## glassy LaAlO3, reaction La-O + NH3 → La-NH2 + H-O of one molecule with one La-O bond, at one typical 2.45 Å bond of the attacked LaO6 unit, leaving-group O attached to 1 Al and 3 La, its other bonds at 99°, 112° and 121° to this one
rev-vdW-DF2 on r²SCAN+rVV10 geometries results
remark: not checked against measurements; a learned potential made the glass; other bonds change too; the search is unsure in glasses with a metal
energy of the pre-reaction complex relative to the gas-phase molecule and the bare glass: 1.82 eV

## gas-phase dissociative electron attachment e⁻ + ZnH(NHtBu) → Zn(NHtBu) + H⁻
ωB97M-V//ωB97X-D3(BJ) results
remark: not checked against measurements
E_th (thermochemical, 0 K): 2.77 eV